Simulation summary

We ran CCSD(T)//ωB97X-D3(BJ) on the gas-phase dissociative ionization e⁻ + Y(SMe)3 → Y(SMe)2 + SMe⁺ (rearranged) + 2 e⁻ (remark: not checked against measurements) and found that its thermochemical threshold E_th(0 K) is 11.75 eV.

When gas-phase dissociative electron capture by ZrCl3(hmds) giving neutral ZrCl3 and the hexamethyldisilazide anion (hmds: bis(trimethylsilyl)amido) is calculated with PBE0-D3(BJ)//ωB97X-D3(BJ) (remark: not checked against measurements), the thermochemical threshold E_th(0 K) is 2.14 eV.